{"formula": "ordered In₀.₇₅Al₀.₂₅N", "sg": "Cm", "case": "(001)-plane biaxial strain: -0.75%", "xc": "PET-OMAD-S (machine-learned potential)", "E_strained − E_unstrained [meV atom⁻¹]": 1.123, "mean biaxial stress (tension positive) [GPa]": -1.716}
{"formula": "pyrochlore lutetium titanate", "case": "-3% biaxial strain in (001), no Poisson relaxation", "xc": "MACE-MPA-0 (machine-learned potential)", "E_strained − E_unstrained [meV atom⁻¹]": 32.77, "mean biaxial stress (tension positive) [GPa]": -16.25}
{"formula": "fluorite-type cobalt disilicide", "case": "(001)-plane biaxial strain: -0.8%", "xc": "GFN1-xTB (tight binding)", "E_strained − E_unstrained [meV atom⁻¹]": 0.764, "mean biaxial stress (tension positive) [GPa]": -1.128}
{"formula": "HILi₆S₂", "sg": "C2", "case": "(001)-plane biaxial strain: -1.5%", "xc": "MACE-MPA-0 (machine-learned potential)", "E_strained − E_unstrained [meV atom⁻¹]": 1.338, "mean biaxial stress (tension positive) [GPa]": -0.780}
{"formula": "Ca₃CdCl₁₂Rb₄", "sg": "Im-3m", "case": "+1.5% [001] uniaxial strain, lateral dimensions fixed", "xc": "LDA", "E_strained − E_unstrained [meV atom⁻¹]": 1.171, "tension-positive uniaxial stress [GPa]": 1.038}
{"formula": "ordered Hf₀.₂₅Ti₀.₇₅O₂", "sg": "C222", "case": "+2.25% axial strain in the [100] direction", "xc": "SevenNet-l3i5 (machine-learned potential)", "E_strained − E_unstrained [meV atom⁻¹]": 2.673, "tension-positive uniaxial stress [GPa]": 3.139}
{"formula": "ordered HgSe₀.₂₅Te₀.₇₅", "sg": "P-43m", "case": "-3.6% axial strain in the [111] direction", "xc": "PBE", "E_strained − E_unstrained [meV atom⁻¹]": 6.452, "tension-positive uniaxial stress [GPa]": -1.629}
{"formula": "Ge₆Si₅Sn", "sg": "P3m1", "case": "+3% biaxial strain in (0001), no Poisson relaxation", "xc": "PET-OMat-S (machine-learned potential)", "E_strained − E_unstrained [meV atom⁻¹]": 19.74, "mean biaxial stress (tension positive) [GPa]": 4.267}
{"formula": "MoS₂Te₂W", "sg": "P-6m2", "case": "+1.5% biaxial strain in (0001), no Poisson relaxation", "xc": "PBE+D3(BJ)", "E_strained − E_unstrained [meV atom⁻¹]": 6.225, "mean biaxial stress (tension positive) [GPa]": 3.276}
{"formula": "B₄CeCo₆Y", "sg": "P6/mmm", "case": "(0001)-plane biaxial strain: -3%", "xc": "r²SCAN", "remark": "doubtful", "E_strained − E_unstrained [meV atom⁻¹]": 23.83}
{"formula": "GeSb₂SeTe₃", "case": "isolated sheet, under an in-plane biaxial strain of +1.2%", "xc": "PET-OMat-S (machine-learned potential)", "E_strained − E_unstrained [meV atom⁻¹]": 1.514, "mean in-plane 2D stress (positive = tensile) [N/m]": 0.903}
{"formula": "kesterite CZTS", "case": "(001)-plane biaxial strain: +1%", "xc": "PBE+D3(BJ)", "E_strained − E_unstrained [meV atom⁻¹]": 1.006, "mean biaxial stress (tension positive) [GPa]": 0.782}